Computed values

formula	space group	system	method	remark	local spin population from Voronoi analysis [electrons]
diamond cubic Si	-	F_i–Zn_Si, charge +1, spin 1, about Cs symmetry, nucleus: Si with 4 Si at 2.36 to 2.37 Å, 3.69 Å from the atom with the most spin, mean of 6 alike	r2SCAN on HSE06 geometries	the ground state is unsure; not fully relaxed; sensitive to the k-mesh	0.026
4H-SiC	P63mc	vacancy of Si, 4H polytype, charge -1, spin 3/2, on the hexagonal site of Si, about C3v symmetry, nucleus: C with 4 Si at 1.88 to 1.91 Å, 2.96 Å from the atom with the most spin, mean of 3 alike	r2SCAN on HSE06 geometries	-	0.032